compound, case, functional, remark, ¹⁷O quadrupolar coupling constant C_Q [MHz], quadrupolar asymmetry
low-density non-crystalline InGaZnO4 (mass density 5.53 g/cm³), "O atom (bonded to 1 In, 1 Ga and 1 Zn; 3.02 Å from the defect) at an O vacancy holding one H (charge -1; as H on metal; the missing O was bonded to 1 Ga and 2 Zn; nearest metals Zn at 1.8 Å, Zn at 2.5 Å, Ga at 2.7 Å, Zn at 3.4 Å and Ga at 3.8 Å)", DFT (r2SCAN), "such values missed their lab check; a learned potential made the glass; metals trap two of the electrons, and in HSE06 such forms are almost never as stable as charge +1", 4.69, 0.28